First-principles data

ordered ZnSe0.25S0.75(102) surface in I-42m, No. 121 by r2SCAN -> E_surf 0.51 J m-2